First-principles data

crystal	space group	system	method	result	expt.
CuGaCl4	P-42c	-	r2SCAN+D4	magnetization M 0.00 μB per atom	-
cristobalite-type BAsO₄	-	-	PBEsol	calculated band-gap energy 4.59 eV	-
Ba₂WO₃F₄	Cc	-	at 0 K, r2SCAN	largest linear electro-optic coefficient at constant strain 8.42 pm/V; maximum clamped EO figure of merit n³r/ε_r (ε_r in the field direction) 2.56 pm/V; clamped n³r along the optimal direction 49.0 pm/V	-
PbNbSe₂	P-6m2	-	anisotropic Eliashberg theory in PBEsol	anisotropic Eliashberg T_c 2.0 K	-
RbNbO₃	R3m	-	r2SCAN	calculated density 5.48 g/cc; formation energy with respect to competing phases 28 meV per atom; E_coh 5.84 eV per atom	-
Si₂As₆O₇	R-3	-	r2SCAN	calculated Kane energy parameter of the lowest vertical band-to-band transition 0.00 eV	-
NaGaCr₂O₈	C2/m	temperature: 300	Boltzmann equation in PET-OMat, on a structure that the potential relaxed and DFT didn't	off-diagonal share of the lattice thermal conductivity at 300 K in an MLIP-based BTE calculation 22 %; τ_4ph⁻¹/τ_tot⁻¹ for heat-carrying phonons at T = 300 K (machine-learned potential, Boltzmann equation) 23 %; Λ at κ_cum/κ_L = 0.5 (MLP-based phonon BTE, 300 K) 4.7 nm	-
CaPb₃S₄	R-3m	-	r2SCAN	volume per atom 25.9 Å³ per atom	-
Ag2CdGeS4	Pmn21	-	r2SCAN, of the electrons alone, at long wavelengths	optical birefringence 0.097; real part of the refractive index 2.516	-
CsSiPTe	I-4	-	r2SCAN+rVV10	calculated density 3.51 g/cc; formation energy with respect to competing phases 118 meV per atom; E_coh 3.46 eV per atom	-
Li2PbSnTe3	Pnma	-	r2SCAN+rVV10	formation energy from the elements -0.62 eV per atom	-
GaTeBr	Pnnm	-	r2SCAN+rVV10	calculated density 4.98 g/cc; E_coh 3.01 eV per atom	GaTeBr (phase not stated): density 4.83 g/cm³
NaCrTiS₄	Pm	-	r2SCAN+rVV10	calculated density 2.97 g/cc; formation energy with respect to competing phases 9 meV per atom; E_coh 4.53 eV per atom	-
YThSe4	P4mm	-	optB86b-vdW	formation energy from the elements -1.65 eV per atom	-
Ti₂GaC MAX phase	P6₃/mmc	-	PBEsol	line resistivity at 8 nm linewidth and 300 K (square cross-section) 18.3 micro-ohm cm	-
LuIrGe	Pnma	-	r2SCAN	calculated density 13.70 g/cc; formation energy with respect to competing phases -45 meV per atom; E_coh 6.13 eV per atom; electronic DOS g(E_F) 0.28 per eV per atom	-